* tetragonal Cr3 Ni12 Zn1 (P4/mmm, tetragonal): r2SCAN with spin–orbit coupling magnetocrystalline anisotropy coefficient 0.037 MJ/m³, magnetic anisotropy energy (MAE) 0.010 meV per magnetic atom
* orthorhombic Ni14 Pt1 Zn1 (Amm2, orthorhombic): r2SCAN with spin–orbit coupling magnetocrystalline anisotropy coefficient 0.28 MJ/m³
* rhombohedral Mn1 O3 Zr1 (R-3, rhombohedral): r2SCAN with spin–orbit coupling magnetocrystalline anisotropy coefficient 0.013 MJ/m³, magnetic anisotropy energy (MAE) 0.0049 meV per magnetic atom
* orthorhombic Cr1 Si1 Ta1 (Pnma, orthorhombic): r2SCAN with spin–orbit coupling magnetocrystalline anisotropy coefficient 1.62 MJ/m³, magnetic anisotropy energy (MAE) 0.44 meV per magnetic atom
* orthorhombic Co1 Fe3 Rh2 (Cmmm, orthorhombic): r2SCAN with spin–orbit coupling magnetocrystalline anisotropy coefficient 0.0058 MJ/m³, magnetic anisotropy energy (MAE) 0.0007 meV per magnetic atom
* orthorhombic Mn1 Pt2 Zn2 (Cmmm, orthorhombic): r2SCAN with spin–orbit coupling magnetocrystalline anisotropy coefficient 0.79 MJ/m³, magnetic anisotropy energy (MAE) 0.36 meV per magnetic atom
* orthorhombic Al1 Co4 Ge1 (Pmc21, orthorhombic): r2SCAN with spin–orbit coupling magnetocrystalline anisotropy coefficient 0.78 MJ/m³, magnetic anisotropy energy (MAE) 0.084 meV per magnetic atom, μ₀H_K 2.4 T, dimensionless magnetic hardness (κ) 1.22, theoretical maximum energy product 131 kJ/m³